Relaxed structures from a DFT study of interstitial O near the interface of GeO2 on Ge(001)

They can include metastable forms and reference structures, such as a clean host or a free molecule. Learned potentials proposed many of the starting structures, and made any amorphous part.

A periodic cell (Ge124H6O64, charge +1, net moment 1 μB), relaxed in HSE06:
194
Lattice="11.3532 0 0 0 11.3532 0 0.4811 -0.3806 28.5721" pbc="T T T"
H 4.352 9.267 0.042
O 5.022 4.831 0.133
O 5.813 0.536 0.575
O 8.6 8.23 0.809
O 3.174 2.816 0.852
H 11.184 5.413 1.02
Ge 7.219 1.344 1.298
Ge 2.038 7.41 1.262
Ge 9.784 9.467 1.316
Ge 1.978 1.638 1.437
Ge 4.294 4.016 1.514
Ge 10.202 4.347 1.504
Ge 3.872 9.142 1.47
Ge 7.474 7.098 1.637
Ge 0.185 2.737 2.747
Ge 2.951 5.627 2.744
Ge 0.216 8.374 2.653
Ge 3.068 11.154 2.688
Ge 8.617 11.18 2.652
Ge 5.931 2.763 2.826
Ge 5.75 8.337 2.841
Ge 8.761 5.575 3.007
Ge 4.504 1.225 4.134
Ge 10.087 1.248 4.078
Ge 1.545 9.861 4.131
Ge 1.563 4.18 4.175
Ge 10.235 7.023 4.247
Ge 7.199 9.84 4.151
Ge 7.28 4.149 4.297
Ge 4.417 6.892 4.26
Ge 3.035 2.696 5.51
Ge 8.729 2.672 5.597
Ge 2.981 8.407 5.569
Ge 8.693 8.436 5.553
Ge 0.136 11.239 5.575
Ge 5.833 5.525 5.697
Ge 0.219 5.567 5.68
Ge 5.869 11.232 5.651
Ge 1.583 1.32 6.953
Ge 7.306 1.284 7.038
Ge 4.417 4.063 7.025
Ge 10.123 4.12 7.021
Ge 7.294 7.004 6.992
Ge 4.419 9.801 7.004
Ge 10.094 9.825 7.009
Ge 1.634 6.986 7.054
Ge 2.991 -0.105 8.386
Ge 0.199 2.718 8.446
Ge 5.865 2.688 8.449
Ge 3.03 5.511 8.446
Ge 8.692 5.565 8.409
Ge 0.164 8.395 8.431
Ge 5.865 8.395 8.428
Ge 8.721 11.232 8.471
Ge 4.399 1.292 9.829
Ge 7.283 4.145 9.819
Ge 4.471 6.925 9.819
Ge 10.106 6.966 9.845
Ge 1.596 9.827 9.808
Ge 10.145 1.3 9.88
Ge 1.595 4.133 9.89
Ge 7.286 9.813 9.853
Ge 5.837 -0.108 11.224
Ge 3.016 8.357 11.168
Ge 0.212 -0.143 11.291
Ge 3.031 2.713 11.313
Ge 8.717 2.772 11.258
Ge 5.877 5.522 11.278
Ge 11.518 5.57 11.3
Ge 8.7 8.379 11.286
Ge 4.62 9.574 12.537
Ge 7.203 1.389 12.581
Ge 1.614 1.276 12.725
Ge 10.132 4.141 12.749
Ge 4.428 4.164 12.727
Ge 7.346 6.876 12.688
Ge 1.597 7.033 12.655
Ge 10.136 9.803 12.688
Ge 8.621 -0.047 13.901
O 3.795 10.18 13.976
Ge 11.569 2.686 14.116
Ge 2.971 5.612 14.098
Ge 5.898 8.228 14.084
Ge 5.838 2.733 14.153
Ge 8.738 5.568 14.178
Ge 0.252 8.439 14.17
Ge 2.763 0.131 14.586
Ge 7.252 9.85 15.274
Ge 10.023 1.264 15.391
Ge 1.615 4.153 15.512
Ge 7.227 4.203 15.559
Ge 10.176 7.008 15.577
Ge 4.263 7.081 15.586
Ge 4.506 1.401 15.764
Ge 1.419 9.863 15.872
Ge 9.071 8.956 16.596
Ge 8.902 2.917 16.788
Ge 10.738 10.785 16.814
Ge 5.989 -0.219 16.88
Ge 11.329 5.295 16.914
Ge 5.624 5.538 16.892
Ge 3.341 3.162 16.997
O 10.075 4.115 17.282
Ge 2.922 8.458 17.289
O 4.442 4.417 17.594
H 6.963 0.577 17.75
O 6.424 6.474 18.162
O 8.357 8.813 18.216
O 8.406 2.195 18.322
H 0.569 5.621 18.264
O 10.675 0.161 18.431
O 2.514 2.54 18.422
Ge 4.69 9.749 18.406
O 2.067 7.462 18.552
O 3.966 -0.247 19.27
O 10.655 7.509 19.312
O 6.723 3.927 19.582
O 5.504 8.748 19.618
Ge 6.354 7.231 19.74
Ge 9.175 8.385 19.694
O 1.054 9.745 19.664
Ge 8.219 3.033 19.833
Ge 0.932 8.011 19.781
Ge 11.03 10.782 19.965
Ge 2.587 2.976 20.109
O 9.624 3.987 20.181
O 3.837 4.153 20.353
O 1.099 3.764 20.501
O 7.943 7.448 20.466
O 9.696 9.809 20.567
Ge 5.495 4.427 20.739
Ge 3.961 0.245 20.932
O 5.6 6.156 20.902
O 11.497 0.7 21.014
O 2.834 1.555 21.074
O 8.012 1.919 21.153
Ge 10.931 3.895 21.328
O 5.57 0.751 21.36
O 1.209 7.583 21.446
O 3.515 10.233 21.901
Ge 6.564 1.945 22.131
O 10.868 5.429 22.102
O 5.906 3.564 22.201
O 10.673 2.741 22.599
O 5.682 8.414 22.585
Ge 11.241 1.101 22.688
Ge 0.41 6.74 22.765
Ge 4.427 9.5 23.184
O 10.081 -0.014 23.293
O 3.423 2.86 23.625
O 10.441 7.559 23.613
O 1.296 1.012 23.709
O 7.698 6.421 23.696
O 6.973 1.543 23.757
O 1.704 6.277 23.845
Ge 6.11 7.171 23.762
O 4.666 6.144 23.946
H 3.942 3.572 24.012
O 3.239 8.626 24.111
O 5.037 10.82 24.148
Ge 3.182 6.935 24.526
Ge 2.122 2.259 24.604
Ge 9.23 6.72 24.589
O 7.916 10.378 24.635
Ge 6.557 0.116 24.653
Ge 9.516 -0.279 24.925
O 1.016 3.568 24.901
O 10.038 5.253 25.102
O 6.023 8.212 25.174
O 10.439 9.782 25.621
H 9.495 0.978 25.768
O 2.821 1.541 26.032
Ge 11.232 4.317 25.966
O 8.719 7.61 26.017
O 6.4 0.672 26.302
O 3.068 6.681 26.254
Ge 7.087 8.004 26.518
O 1.683 10.238 26.454
O 10.383 3.01 26.775
O 0.489 7.763 26.949
Ge 11.54 9.47 26.901
Ge 2.663 0.169 27.073
O 0.82 5.126 27.209
O 6.398 6.605 27.291
Ge 1.737 6.619 27.406
O 6.887 9.441 27.488
O 4.189 10.776 27.488
Ge 5.928 10.923 27.552
O 8.117 4.326 27.662
Ge 9.366 3.211 28.192
Ge 6.959 5.402 28.423
O 1.792 0.661 28.504
O 8.633 1.643 28.533
O 10.861 9.923 28.453

A periodic cell (Ge248H12O127), relaxed in HSE06:
387
Lattice="11.3532 11.3532 0 -11.3532 11.3532 0 0.4811 -0.3806 28.5721" pbc="T T T"
H -7.017 9.295 0.063
H 4.336 9.289 0.052
O -6.335 16.183 0.136
O 5.016 16.187 0.137
O -5.548 11.898 0.573
O 5.812 11.893 0.575
O -2.766 8.236 0.81
O -8.188 14.177 0.846
O 3.164 14.179 0.845
O -2.762 19.588 0.808
H -0.181 5.431 1.034
H -0.184 16.786 1.03
Ge 2.027 7.421 1.288
Ge -1.581 9.473 1.325
Ge -4.148 12.709 1.315
Ge 7.21 12.707 1.314
Ge 2.027 18.773 1.289
Ge -1.578 20.824 1.331
Ge 1.973 13.002 1.446
Ge -1.159 4.363 1.528
Ge -7.489 9.161 1.494
Ge 3.866 9.158 1.484
Ge -9.378 13 1.451
Ge -7.073 15.378 1.524
Ge 4.281 15.379 1.524
Ge -1.161 15.717 1.525
Ge -3.891 7.112 1.657
Ge -3.888 18.464 1.653
Ge 0.201 8.384 2.667
Ge -8.297 11.168 2.715
Ge -2.745 11.192 2.656
Ge 3.058 11.166 2.701
Ge 8.611 11.19 2.657
Ge 0.201 19.733 2.671
Ge 0.177 2.743 2.754
Ge 2.94 5.633 2.754
Ge -5.442 14.127 2.835
Ge 0.175 14.098 2.753
Ge 5.912 14.125 2.832
Ge 2.94 16.985 2.757
Ge -5.612 8.354 2.859
Ge 5.743 8.353 2.851
Ge -2.607 5.584 3.024
Ge -2.608 16.938 3.024
Ge 1.53 9.874 4.145
Ge -1.277 12.61 4.089
Ge 10.079 12.607 4.088
Ge 1.549 4.189 4.19
Ge -9.827 9.869 4.152
Ge -4.162 9.859 4.17
Ge 7.19 9.856 4.166
Ge -6.858 12.595 4.164
Ge 4.495 12.588 4.153
Ge 1.546 15.541 4.191
Ge -4.089 4.152 4.31
Ge 4.406 6.906 4.269
Ge -1.131 7.029 4.267
Ge -4.09 15.509 4.312
Ge 4.404 18.256 4.275
Ge -1.135 18.381 4.27
Ge -8.329 14.073 5.53
Ge 3.021 14.059 5.519
Ge -2.633 2.679 5.601
Ge -8.386 8.414 5.583
Ge -2.671 8.448 5.563
Ge 2.971 8.418 5.576
Ge 0.122 11.251 5.588
Ge -2.637 14.036 5.605
Ge -2.677 19.801 5.565
Ge 0.116 22.6 5.593
Ge 0.209 5.573 5.689
Ge -5.493 11.245 5.668
Ge 5.86 11.242 5.662
Ge -5.533 16.895 5.705
Ge 0.205 16.926 5.693
Ge 5.82 16.887 5.704
Ge -1.239 4.123 7.031
Ge -4.069 7.008 7.001
Ge -6.944 9.808 7.019
Ge -1.274 9.837 7.028
Ge 4.405 9.814 7.018
Ge -9.778 12.679 6.962
Ge 1.569 12.685 6.968
Ge 4.404 15.426 7.039
Ge -1.247 15.484 7.037
Ge -4.079 18.372 7.009
Ge -1.287 21.19 7.035
Ge 1.621 6.997 7.067
Ge 7.299 12.647 7.051
Ge -4.059 12.656 7.059
Ge -6.951 15.452 7.056
Ge 1.615 18.348 7.075
Ge 0.192 2.718 8.446
Ge -2.672 5.568 8.41
Ge -5.497 8.398 8.434
Ge 0.154 8.403 8.436
Ge 5.848 8.413 8.444
Ge -8.371 11.255 8.392
Ge 2.979 11.259 8.394
Ge 5.855 14.048 8.45
Ge -2.68 16.933 8.417
Ge 0.141 19.758 8.444
Ge 3.019 5.556 8.482
Ge -2.652 11.244 8.483
Ge 8.688 11.241 8.499
Ge -5.503 14.065 8.461
Ge 0.182 14.082 8.455
Ge 3.014 16.872 8.455
Ge -4.077 4.148 9.824
Ge -6.885 6.923 9.828
Ge -1.256 6.965 9.847
Ge -9.764 9.829 9.818
Ge 1.583 9.836 9.821
Ge -6.96 12.65 9.838
Ge 4.392 12.654 9.839
Ge -4.096 15.532 9.839
Ge -1.21 1.301 9.887
Ge 1.592 4.13 9.891
Ge 4.451 6.987 9.878
Ge -4.081 9.814 9.869
Ge 7.241 9.829 9.897
Ge -1.231 12.672 9.892
Ge 1.576 15.5 9.905
Ge -1.279 18.335 9.865
Ge -2.64 2.769 11.249
Ge 3.011 8.439 11.25
Ge -5.53 11.251 11.237
Ge 3.019 19.716 11.17
Ge 3.028 2.715 11.316
Ge 0.156 5.555 11.284
Ge 5.848 5.555 11.3
Ge -2.659 8.378 11.286
Ge 8.664 8.397 11.307
Ge -11.146 11.209 11.293
Ge 0.199 11.225 11.278
Ge 5.774 11.245 11.278
Ge -2.659 14.149 11.256
Ge 3.018 14.071 11.306
Ge 0.144 16.943 11.303
Ge 5.869 16.871 11.281
Ge 1.595 7.006 12.633
Ge -6.733 9.568 12.558
Ge -4.153 12.75 12.586
Ge 7.2 12.742 12.576
Ge 1.62 1.267 12.725
Ge -1.219 4.128 12.742
Ge 4.423 4.161 12.741
Ge -4.006 6.866 12.687
Ge 7.231 6.979 12.727
Ge -1.211 9.799 12.68
Ge 4.365 9.848 12.75
Ge 10.128 9.807 12.699
Ge 1.622 12.614 12.717
Ge -1.258 15.529 12.747
Ge 4.428 15.504 12.731
Ge 1.595 18.392 12.658
Ge -2.721 11.313 13.88
Ge 8.615 11.314 13.9
O -7.599 10.131 13.998
Ge 0.219 2.678 14.106
Ge 2.962 5.609 14.097
Ge -5.436 8.22 14.093
Ge 0.24 8.379 14.126
Ge 5.756 8.38 14.126
Ge 0.212 14.049 14.082
Ge 5.851 14.073 14.142
Ge 2.971 16.966 14.083
Ge -2.62 5.545 14.161
Ge -5.514 14.084 14.154
Ge -2.683 16.972 14.171
Ge 0.247 19.793 14.165
Ge 2.984 11.245 14.274
Ge -8.59 11.474 14.589
Ge -4.066 9.851 15.266
Ge 7.266 9.866 15.308
Ge -1.301 12.617 15.367
Ge 10.027 12.618 15.391
Ge 1.615 4.138 15.51
Ge 1.61 15.498 15.486
Ge -4.118 4.187 15.555
Ge -1.179 6.975 15.554
Ge 4.267 7.049 15.611
Ge 4.503 12.635 15.645
Ge -4.11 15.536 15.571
Ge -1.188 18.356 15.564
Ge 4.265 18.419 15.589
Ge 1.546 9.785 15.717
Ge -6.839 12.739 15.76
Ge 1.409 21.217 15.874
Ge -2.211 8.962 16.545
Ge 9.08 8.943 16.603
Ge -0.476 10.78 16.713
Ge -2.443 2.913 16.786
Ge 10.734 10.789 16.815
Ge -2.418 14.252 16.784
Ge -0.022 5.281 16.901
Ge 5.644 5.509 16.895
Ge -5.34 11.124 16.868
Ge 6.001 11.147 16.899
Ge 3.318 14.411 16.907
Ge -0.02 16.644 16.886
Ge 5.609 16.842 16.865
Ge 3.344 3.149 16.991
O -1.277 4.111 17.308
Ge 2.939 8.412 17.277
O -1.259 15.459 17.301
Ge 2.924 19.802 17.274
O 4.486 15.616 17.497
O 4.444 4.403 17.6
H -4.383 11.927 17.751
H 6.911 11.988 17.793
H 0.574 5.632 18.245
O -4.971 6.419 18.168
O 6.44 6.449 18.172
O -2.943 8.808 18.159
O 8.37 8.789 18.227
H 0.585 17.004 18.224
O -0.531 11.497 18.345
O -2.905 13.527 18.326
O 8.426 13.535 18.325
O 2.519 2.532 18.426
Ge -6.654 9.739 18.384
Ge 4.693 9.73 18.394
O 10.687 11.515 18.439
O 2.538 13.821 18.38
O 2.077 7.438 18.558
O 2.089 18.817 18.569
O -0.681 7.495 19.336
O -7.373 11.094 19.265
O 3.954 11.074 19.272
O -0.68 18.851 19.343
O -5.838 8.735 19.601
O 5.511 8.733 19.616
O -4.624 15.252 19.573
O 6.74 15.27 19.579
Ge -4.999 7.214 19.724
Ge 6.368 7.222 19.738
Ge -2.163 8.393 19.655
O 1.097 9.72 19.691
Ge -2.165 19.729 19.705
O 1.065 21.098 19.681
Ge 0.952 7.989 19.792
Ge -3.117 14.376 19.825
Ge 8.234 14.375 19.83
Ge 0.951 19.362 19.793
Ge -0.277 10.78 19.903
Ge 11.038 10.779 19.967
Ge 2.607 14.312 20.048
Ge 2.6 2.967 20.109
O -1.719 3.978 20.195
O -1.73 15.354 20.187
O 3.845 15.51 20.284
O 3.845 4.147 20.36
O -3.401 7.461 20.427
O 1.11 15.095 20.434
O 1.115 3.752 20.524
O 7.952 7.444 20.48
O -1.647 9.845 20.487
O 9.703 9.807 20.57
Ge -5.845 15.769 20.731
Ge 5.497 15.771 20.716
O -5.73 6.143 20.909
O 5.621 6.142 20.904
Ge -7.373 11.586 20.923
Ge 3.966 11.584 20.923
O 0.154 0.696 21.02
O 0.161 12.053 20.969
O -8.495 12.9 21.075
O 2.869 12.922 21.058
O -3.322 13.266 21.152
O 8.016 13.267 21.155
Ge -0.412 3.883 21.339
Ge -0.392 15.24 21.295
O -5.764 12.09 21.356
O 5.583 12.069 21.354
O 1.231 7.554 21.456
O 1.232 18.942 21.462
O -7.823 10.226 21.901
O 3.507 10.237 21.916
O -0.478 5.413 22.121
Ge -4.772 13.289 22.124
Ge 6.559 13.283 22.118
O -0.434 16.764 22.089
O -5.434 14.906 22.194
O 5.876 14.892 22.178
O -0.677 2.73 22.61
O -5.663 8.405 22.588
O 5.675 8.407 22.588
Ge -0.091 12.439 22.647
O -0.648 14.083 22.564
Ge -0.1 1.093 22.694
Ge 0.42 6.727 22.776
Ge 0.43 18.086 22.769
Ge -6.914 9.496 23.187
Ge 4.425 9.498 23.192
O -1.248 11.324 23.261
O 10.098 11.328 23.301
O 3.422 2.871 23.64
O -0.903 7.553 23.616
O 3.412 14.226 23.631
O -0.908 18.893 23.605
O 1.312 1.011 23.712
O -3.645 6.418 23.703
O 1.312 12.356 23.68
O -3.654 17.771 23.696
Ge -5.233 7.168 23.772
Ge 6.111 7.167 23.767
O -4.367 12.894 23.753
O 6.964 12.897 23.75
O 1.71 6.268 23.862
O 1.717 17.629 23.859
H 3.933 3.589 24.022
O 4.668 6.141 23.96
H 3.934 14.927 24.032
O 4.676 17.497 23.963
O -8.101 8.625 24.12
O 3.239 8.621 24.121
O -6.298 10.819 24.142
O 5.041 10.816 24.154
Ge 3.184 6.933 24.546
Ge 3.192 18.29 24.546
Ge 2.123 2.261 24.617
Ge -2.114 6.72 24.599
O -3.415 10.381 24.614
O 7.921 10.379 24.622
Ge 2.112 13.604 24.599
Ge -2.121 18.066 24.591
Ge -4.778 11.467 24.651
Ge 6.561 11.469 24.653
O 1.005 3.559 24.911
Ge -1.814 11.076 24.898
Ge 9.52 11.07 24.93
O 0.99 14.897 24.9
O -1.311 5.253 25.112
O -1.315 16.598 25.101
O -5.314 8.217 25.176
O 6.03 8.212 25.175
O -0.898 9.788 25.609
O 10.435 9.775 25.631
H -1.834 12.344 25.727
H 9.492 12.329 25.77
Ge -0.121 4.316 25.985
O -2.626 7.617 26.02
O -8.535 12.898 26.045
O 2.809 12.885 26.026
Ge -0.125 15.665 25.977
O -2.633 18.96 26.014
O 3.071 6.681 26.271
O -4.932 12.019 26.299
O 6.414 12.025 26.301
O 3.076 18.037 26.271
Ge -4.258 8.003 26.53
Ge 7.09 8.001 26.525
O -9.678 10.248 26.453
O 1.687 10.231 26.466
O -0.977 3.016 26.793
O -0.98 14.368 26.792
O 0.49 7.757 26.931
Ge 0.186 9.464 26.904
O 0.498 19.113 26.933
Ge 0.188 20.818 26.911
Ge -8.688 11.521 27.082
Ge 2.663 11.521 27.079
O 0.829 5.126 27.217
O 0.831 16.477 27.203
O -4.95 6.602 27.291
O 6.397 6.605 27.296
Ge 1.739 6.624 27.428
Ge 1.741 17.974 27.426
O -4.457 9.445 27.49
O 6.897 9.447 27.482
O -7.156 10.769 27.455
O 4.197 10.778 27.466
Ge -5.419 10.925 27.553
Ge 5.935 10.926 27.554
O -3.239 4.338 27.675
O -3.239 15.694 27.669
Ge -1.992 3.223 28.215
Ge -1.995 14.577 28.213
Ge -4.4 5.408 28.444
O -0.505 9.915 28.447
Ge -4.401 16.761 28.442
O -9.552 12.002 28.517
O 1.796 12.014 28.509
O -2.737 13.011 28.546
O 8.622 13.009 28.546
O -0.491 21.268 28.459
